Simulation summary

Compound, Space group, Method, ∂Eg/∂p [meV/GPa], Calculated volumetric deformation potential of the energy gap [eV], Calculated logarithmic volume derivative of the minimum direct bandgap [eV], Bulk modulus (K) [GPa]
Na2BeB2O5, C2/c, r²SCAN, 141, -6.55, -6.95, 46.6